Calculated properties

Task: estimate the HSE06 result for SnMnZn (P4/nmm) (remark: not the ground state).
Answer: calculated E_gap 0.0 eV

Task: estimate the r²SCAN result for Sn2Ru (I4/mcm) ((110) biaxial strain, ε = -1%) (remark: without LO-TO splitting).
Answer: highest-frequency Γ mode without LO–TO splitting 238 cm-1

Task: estimate the HSE06 result for PbTa2 (I4/mmm) ((110) biaxial strain, ε = -1.2%).
Answer: average volume per atom 19 Å3/atom

Q: What does GGA-PBEsol give for Al2PtCu (Pmmm)?
A: The E_f is -0.6 eV/atom.